formula	symmetry	theory	ρλ product along the least favorable axis [×10⁻¹⁶ Ω m²]
orthorhombic Pt2Cu5Ge	Pbam, orthorhombic	r2SCAN meta-GGA	14.8
trigonal Ba3Au4Zn2In2	P-3m1, trigonal	r2SCAN meta-GGA	40.8